DFT results

The reaction OH(surface) + 1/2 Cl2(g) → Cl(surface) + 1/2 O2(g) + 1/2 H2(g) on Si(100)-(2×1), with one OH and one H on each dimer, and every OH on the same side of the row, after replacing 3.4 OH per nm² by Cl (1.18 nm² cell) was studied in HSE06//r²SCAN+rVV10 (remark: r2SCAN+rVV10 missed its lab check on metals), where its mean energy of reaction for building up this coverage from zero equals 1.45 eV.